Calculations on lithium zinc thiophosphate (I-4) with r²SCAN yield a mean atoms-in-molecules (AIM) basin volume for Li of 3.7 Å³, a mean atoms-in-molecules (AIM) basin volume for Zn of 13.2 Å³, a mean atoms-in-molecules (AIM) basin volume for P of 10.4 Å³ and a mean atoms-in-molecules (AIM) basin volume for S of 30.5 Å³.

Calculations on BST50 (P4/mmm) with r²SCAN yield a mean atoms-in-molecules (AIM) basin volume for Ba of 20.1 Å³, a mean atoms-in-molecules (AIM) basin volume for Sr of 15.5 Å³, a mean atoms-in-molecules (AIM) basin volume for Ti of 6.8 Å³ and a mean atoms-in-molecules (AIM) basin volume for O of 12.3 Å³.

With r²SCAN, we obtain for Rb2Hf(PO4)2 (P-3) a mean atoms-in-molecules (AIM) basin volume for Rb of 26.6 Å³, a mean atoms-in-molecules (AIM) basin volume for Hf of 9.9 Å³, a mean atoms-in-molecules (AIM) basin volume for P of 2.7 Å³ and a mean atoms-in-molecules (AIM) basin volume for O of 17.0 Å³.

Calculations on CdLi4 (C2/m) with r²SCAN yield a mean atoms-in-molecules (AIM) basin volume for Li of 4.4 Å³ and a mean atoms-in-molecules (AIM) basin volume for Cd of 76.1 Å³.